Calculated properties

compound & method & Y-L bond length in the reactant (L = leaving ligand, bound through C) [angstrom] & sum of Wiberg-Mayer bond orders to the leaving ligand & relaxed force constant of the bond that breaks [N/m] & q_Bader(leaving ligand) in the reactant [e] & electronic dissociation energy to unrelaxed fragments [kJ mol⁻¹] \\
\hline
gas-phase reaction YMe3 → YMe2 + Me & PBE0-D3(BJ) & 2.338 & 0.81 & 141 & -0.67 & 313 \\
gas-phase reaction YCp2(iBu) → YCp2 + iBu & PBE0-D3(BJ) & 2.367 & 0.69 & 139 & -0.62 & 322 \\